Simulation summary

alpha-SnO (P4/nmm), substitutional vanadium impurity at the Sn site | r²SCAN+rVV10 | unpaired electron count at charge +1: 2 | unpaired electron count at charge 0: 3 | V site-projected magnetic moment inside the PAW augmentation sphere, defect charge +1: 1.88 Bohr magnetons | V site-projected magnetic moment inside the PAW augmentation sphere, defect charge 0: 2.37 Bohr magnetons
4H-SiC, substitutional Zn impurity at the Si site (Zn_Si), on the 2b site with 4 C neighbours at a mean 1.89 Å | DFT (r2SCAN) (remark: the spin is unsure) | unpaired electron count at charge 0: 2 | unpaired electron count at charge -1: 1 | unpaired electron count at charge -2: 0.0 | Zn site-projected magnetic moment inside the PAW augmentation sphere, defect charge -1: 0.08 Bohr magnetons
zinc-blende GeSi (F-43m), Cd on Si's site | DFT (r2SCAN) | unpaired electron count at charge 0: 0.0 | unpaired electron count at charge -1: 1 | unpaired electron count at charge -2: 0.0 | Cd site-projected magnetic moment inside the PAW augmentation sphere, defect charge -1: 0.06 Bohr magnetons
orthorhombic HfO2 (Pca2_1), substitutional Re impurity at the Hf site (Re_Hf) | DFT (r2SCAN) (remark: the spin is unsure) | unpaired electron count at charge +3: 0.0 | unpaired electron count at charge +2: 1 | unpaired electron count at charge +1: 2 | unpaired electron count at charge 0: 3 | unpaired electron count at charge -1: 2 | unpaired electron count at charge -2: 1
cristobalite-like GeSe2 (I-42d), substitutional P impurity at the Se site (P_Se) | r²SCAN+rVV10 | unpaired electron count at charge +1: 0.0 | unpaired electron count at charge 0: 1 | unpaired electron count at charge -1: 0.0 | P site-projected magnetic moment inside the PAW augmentation sphere, defect charge 0: 0.34 Bohr magnetons
tetragonal GeSi3 (P-4m2), substitutional vanadium impurity at the Si site, an ordered alloy, on the 2g site with 2 Si + 2 Ge neighbours at a mean 2.38 Å | DFT (r2SCAN) | unpaired electron count at charge 0: 1 | unpaired electron count at charge -1: 2 | V site-projected magnetic moment inside the PAW augmentation sphere, defect charge 0: 1.25 Bohr magnetons | V site-projected magnetic moment inside the PAW augmentation sphere, defect charge -1: 1.91 Bohr magnetons
diamond-cubic Ge (Fd-3m), Pt on Ge's site | DFT (r2SCAN) (remark: the spin is unsure) | unpaired electron count at charge 0: 0.0 | unpaired electron count at charge -1: 1 | Pt site-projected magnetic moment inside the PAW augmentation sphere, defect charge -1: 0.21 Bohr magnetons
ferroelectric orthorhombic ZrO2, substitutional Cr impurity at the Zr site (Cr_Zr) | DFT (r2SCAN) | unpaired electron count at charge +2: 0.0 | unpaired electron count at charge +1: 1 | unpaired electron count at charge 0: 2 | unpaired electron count at charge -1: 3 | unpaired electron count at charge -2: 4 | Cr site-projected magnetic moment inside the PAW augmentation sphere, defect charge +1: 1.11 Bohr magnetons
wurtzite CdSe, O in an interstitial position (O_i) | r²SCAN+rVV10 (remark: the spin is unsure; a lower state may be missing) | unpaired electron count at charge +1: 1 | unpaired electron count at charge 0: 0.0 | O site-projected magnetic moment inside the PAW augmentation sphere, defect charge +1: 0.19 Bohr magnetons
alpha-GaN, W in an interstitial position (W_i) | DFT (r2SCAN) (remark: the spin is unsure; a lower state may be missing) | unpaired electron count at charge +5: 1 | unpaired electron count at charge +4: 0.0 | unpaired electron count at charge +2: 2 | unpaired electron count at charge 0: 0.0 | W site-projected magnetic moment inside the PAW augmentation sphere, defect charge +5: 0.78 Bohr magnetons | W site-projected magnetic moment inside the PAW augmentation sphere, defect charge +2: 1.47 Bohr magnetons
cuprite (Cu2O), substitutional Ta impurity at the Cu site (Ta_Cu) | DFT (r2SCAN) (remark: the spin is unsure) | unpaired electron count at charge +3: 1 | unpaired electron count at charge 0: 2 | unpaired electron count at charge -1: 1 | unpaired electron count at charge -2: 0.0 | Ta site-projected magnetic moment inside the PAW augmentation sphere, defect charge +3: 0.27 Bohr magnetons | Ta site-projected magnetic moment inside the PAW augmentation sphere, defect charge 0: 0.66 Bohr magnetons
B3 AlAs, substitutional I impurity at the As site (I_As) | DFT (r2SCAN) | unpaired electron count at charge +2: 0.0 | unpaired electron count at charge +1: 1 | unpaired electron count at charge 0: 0.0 | I site-projected magnetic moment inside the PAW augmentation sphere, defect charge +1: 0.00 Bohr magnetons